DFT results

hexagonal GaN(11-20) deposited on Ca2GeO4(010); r²SCAN+rVV10 with HSE06 band edges; valence band step from the substrate to the film: 1.37 eV; conduction band step from the substrate to the film: -0.879 eV
rhombohedral GeTe(11-20) deposited on CaF2(111); r²SCAN+rVV10 with HSE06 band edges; valence band step from the substrate to the film: 5.53 eV; conduction band step from the substrate to the film: -3.26 eV
ZnF2(110) deposited on BaS3(100); r²SCAN+rVV10 with HSE06 band edges; valence band step from the substrate to the film: -3.43 eV; conduction band step from the substrate to the film: 0.275 eV
Fm-3m SrF2(111) on P63/mmc LaSeF(0001); r²SCAN+rVV10 with HSE06 band edges; valence band step from the substrate to the film: -5.41 eV; conduction band step from the substrate to the film: 1.21 eV
CaO(100) deposited on AlInN2(010) [wurtzite (10-10)]; r²SCAN+rVV10 with HSE06 band edges; valence band step from the substrate to the film: -0.727 eV; conduction band step from the substrate to the film: 2.07 eV
InTaO4(110) deposited on GdAlO3(100); r²SCAN+rVV10 with HSE06 band edges (remark: 4f levels left out); valence band step from the substrate to the film: 0.551 eV; conduction band step from the substrate to the film: -0.927 eV
CaS(100) deposited on SrO2(001); r²SCAN+rVV10 with HSE06 band edges; valence band step from the substrate to the film: 0.917 eV; conduction band step from the substrate to the film: -0.392 eV
KMgF3(100) deposited on tetragonal BaTiO3(100); r²SCAN+rVV10 with HSE06 band edges; valence band step from the substrate to the film: -3.98 eV; conduction band step from the substrate to the film: 2.54 eV